Computed values

An added Si atom in CoSi2 (space group Fm-3m) (having taken the site of one Co, which it pushed off) was studied in r2SCAN + dilute-defect thermodynamics (remark: not checked against measurements), where its effective defect formation energy in the stoichiometric compound at low temperature equals 1.43 eV.